Calculated properties

Within DFT-r2SCAN, Ca$_{2}$Pt$_{4}$SnSi$_{3}$ (space group P$\bar{4}$m2) (remark: metallic, and in good metals electrons carry most of the heat) is found to have a bulk over shear modulus of 3.68, a longitudinal sound speed of 4.31 km/s, a transverse sound speed of 1.92 km/s, a mean sound speed of 2.17 km/s, a Debye temperature of 244 K and a minimum lattice thermal conductivity of 0.65 W/(m K).

Within r²SCAN+rVV10, Cs$_{2}$KYAs$_{2}$ (space group Ibam) is found to have a bulk over shear modulus of 2.26, a longitudinal sound speed of 2.78 km/s, a transverse sound speed of 1.47 km/s, a mean sound speed of 1.64 km/s, a Debye temperature of 145 K and a minimum lattice thermal conductivity of 0.28 W/(m K).